Calculations on SnSi3 [Pmma] (on the lattice of GeSi3) with WC yield a N(E) within ~0.2 eV of EF of 0.118 states/eV per atom.
With vdW-DF, we obtain for Cu2In [Amm2] a N(E) within ~0.2 eV of EF of 0.312 states/eV per atom.